First-principles data

[our DFT code (PBEsol)] SiC: 4H-SiC with 1 C and 2 N added, structure b7c0a2: E − E_start = 0.63 eV
[r²SCAN] β-MgSO₄: theoretical density = 2.95 g cm⁻³, energy above the convex hull of competing phases = 5 meV atom⁻¹, cohesive energy Ec = 4.76 eV/atom; vs experimental value: MgSO4 (orthorhombic, Cmcm): density = 2.96 g/cm³; MgSO4 (phase not stated): cohesive energy = 2708.1 kJ/mol (enthalpy of atomisation at 298 K)
[HSE] H/Si(111) at +2% strain: electron affinity = 3.94 eV
[r2SCAN+D4] (021)-oriented YCl₃ surface (Cmcm, No. 63): specific surface energy = 0.2 J m-2
[HSE06+D3] BeSiAsI (P-3m1, No. 164): theoretical band gap = 0.3 eV
[GGA-PBEsol] Mg₂HfCo₄Si₄ (I4/mmm, No. 139): E_f = -0.6 eV/atom
[GGA-PBE] LiBaNiGe (P2₁/m, No. 11): net magnetization = 0.0 μB per atom
[DD-r2SCANH with spin-orbit coupling] RbAgCl₂ (R-3m, No. 166): theoretical band gap = 7.4 eV
[r2SCAN+rVV10] B1 TlCl, neutral Cl vacancy defect (Vac_Cl), Cl-rich: defect formation enthalpy ΔHf = 3.5 eV
[GGA-PBEsol] Na2MoO4 (C2/m): net magnetization = 0.0 μB per atom
[VASP (PBE, half hole)] NH-bridged dimer F–Si(NH)–NH–Si–CN: core-level shift (CLS) of N 1s = -0.77 eV, Si 2p chemical shift for the left atom = 1.57 eV, Si 2p binding energy shift of the right atom = 1.25 eV
[our DFT code (LDA)] Fe solute in Al at T = 550 °C: barrier for the solute jump into a neighboring vacancy = 1.67 eV, jump-rate prefactor = 3.19 THz, Q (impurity diffusion) = 2.45 eV, log₁₀ solute diffusivity (cm²/s) = -16.83
[Slack's formula on r2SCAN's elastic constants] β-TaON (P21/c): lattice thermal conductivity at 300 K from the Slack model = 16.3 W/mK
[GGA-PBE] F–Si–Si(NH)–OCH₃ dimer with NH inserted into the dimer bond: strain and steric energy = 0.81 eV per dimer, E_ion = 3.88 eV
[r²SCAN] SnO2 (C2/m): theoretical density = 6.53 g cm⁻³, energy above the convex hull of competing phases = 67 meV atom⁻¹, cohesive energy Ec = 4.78 eV/atom; vs experimental value: SnO2 (tetragonal, P42/mnm): density = 7 g/cm³, cohesive energy = 4.7372 eV per atom (0 K)
[r2SCAN+rVV10] AgAlS₂ (P3m1, No. 156): theoretical density = 4.56 g cm⁻³, energy above the convex hull of competing phases = 53 meV atom⁻¹, cohesive energy Ec = 4.11 eV/atom; vs experimental value: AgAlS2 (chalcopyrite, I-42d): density = 3.94 g/cm³